At the r2SCAN level, B on Si's site next to C on Si's site in 4H-SiC in P63mc (4H polytype, charge +1, on the Si site with 4 C at 1.88 to 1.89 Å) (remark: such values missed their lab check) shows an initial-state chemical shift of the carbon 1s binding energy for one atom 1.5 Å from the centre of the defect, referenced to the perfect lattice of 2.92 eV, an initial-state chemical shift of the carbon 1s binding energy for one atom 1.7 Å from the centre of the defect, referenced to the perfect lattice of 4.19 eV, a C 1s binding energy shift from the defect-free crystal in the initial-state approximation, for one atom 2.1 Å from the defect centre (lower value of 2 site types at this distance) of 0.55 eV, an initial-state C 1s core-level shift (CLS, binding-energy scale) from pristine bulk for one atom in the shell 2.1 Å from the defect center, higher in value of the shell's 2 site classes of 0.65 eV, a C 1s binding energy shift from the defect-free crystal in the initial-state approximation, for one atom 2.4 Å from the defect centre (lower value of 2 site types at this distance) of 1.25 eV and an initial-state C 1s core-level shift (CLS, binding-energy scale) from pristine bulk for one atom in the shell 2.4 Å from the defect center, higher in value of the shell's 2 site classes of 1.35 eV.
According to rev-vdW-DF2//r2SCAN+rVV10, the etch step (*O)SiF3 + HF(g) + HF(g) → *OH + HF(g) + SiF4(g) (HF breaking the last Si-O back bond, with a second HF as the proton's relay; once the site has reacted with 1 HF) on α-quartz SiO<sub>2</sub>(0001) with 9.7 OH per nm², all in geminal Si(OH)2 pairs (1.44 nm² cell) (remark: r2SCAN+rVV10 missed its lab check on barriers; a higher saddle may lie on the way; other bonds change too; the saddle covers only a later part of the step) has a ΔE‡ relative to the adsorbed state of 0.88 eV, an apparent activation barrier relative to the separated reactants of -0.13 eV and an overall barrier including desorption (largest rise from any state to a later one) of 0.88 eV.
According to r2SCAN+rVV10//rev-vdW-DF2, BOC(CF<sub>3</sub>)(CHC(CF<sub>3</sub>)(O)) on Rh(100) (remark: the same calculation in rev-vdW-DF2 missed its lab check) has a ΔE<sub>f</sub> (references: BH<sub>3</sub>(g), H<sub>2</sub>O(g), CH<sub>4</sub>(g), HF(g), H<sub>2</sub>(g)) of 5.51 eV.
According to harmonic transition-state theory on optB88-vdW//rev-vdW-DF2, the reaction Ni(CH2CHCH2)(Cp)* → Ni(CH2CHCH2)* + (Cp)* on Si-terminated NiSi2(111) precovered with 5.2 CH3 per nm² (1.15 nm² cell) (remark: the same calculation in rev-vdW-DF2 missed its lab check on clean surfaces' barriers; DFT didn't follow the whole path; may be too fast, as any rise to the separated fragments isn't counted) has a log₁₀ of the forward rate constant k<sub>f</sub> (s⁻¹) at 200 °C of 7.3, a log₁₀ of the forward rate constant k<sub>f</sub> (s⁻¹) at 300 °C of 8.5, a log₁₀ of the forward rate constant k<sub>f</sub> (s⁻¹) at 400 °C of 9.3 and a log10(s<sub>r</sub>) at 300 °C, with s<sub>r</sub> the reactive sticking coefficient without blocking by the layer of -3.3.
According to rev-vdW-DF2, the surface step TiCl<sub>4</sub>* + SiI<sub>3</sub>* → TiCl<sub>3</sub>* + SiClI<sub>3</sub>* at the (131) surface of C54-phase TiSi<sub>2</sub> with mixed Si/Ti termination (axes a < b < c) (remark: the saddle has no imaginary mode on a rigid slab; close to its periodic image, so may depend on the cell's size; a much lower path may exist; a reactant or product has no intact minimum; further bonds break past the saddle) has a Ti–Cl distance in the transition state, breaking bond of 2.60 angstrom, a Cl–Si distance in the transition state, forming bond of 2.55 angstrom, a net QTAIM charge on the adsorbate in the transition state of -1.56 e and a zero-point energy correction to the forward activation energy of -0.02 eV.
According to r2SCAN on r2SCAN+rVV10 geometries, a Si atom (in C3H9Si; bonded to 3 C, and to O of the surface) of reacted SiMe3Cl (split into C3H9Si (on O) and Cl (on Zr)) on F-terminated monoclinic ZrO<sub>2</sub>(001) (7.5 bridging F/nm²) (coverage 0.93 per nm²) (remark: other products may be lower) has a ground-state q<sub>Bader</sub>(Si) of 2.88 e, a final-state Bader charge of Si, including the core-hole charge of 2.10 e and a core-hole-induced increase in the adsorbate's Bader electron count (overestimates CT) of 0.25.
According to RPBE on r2SCAN geometries, vacancy-mediated migration of beryllium in hexagonal zirconium boride ZrB<sub>2</sub> in P6/mmm (on Zr's site, paired with a vacancy of Zr, rich limits set by the pure elements or spontaneous vacancies, ignoring other compounds) (remark: the same calculation in r2SCAN missed its lab check; may not be converged with the cell's size; an upper bound; diffusion in real samples may be far faster) has an activation energy of diffusion with equilibrium vacancies, Zr-rich of 9.16 eV and an activation energy of diffusion with equilibrium vacancies, B-rich of 6.17 eV.
According to one-shot HSE06 on r2SCAN+rVV10 orbitals and geometries, a freestanding (111)-oriented monoclinic HfO<sub>2</sub> (P21/c) thin film with a thickness of 6 cation layers (bare, doped with 1 Al for Hf and 1 interstitial H per 49 Å² cell, dopants in the second cation layer) (remark: not checked against measurements) has a reaction energy for Al doping that consumes corundum and H<sub>2</sub>O and yields monoclinic HfO<sub>2</sub> of 0.853 eV per Al.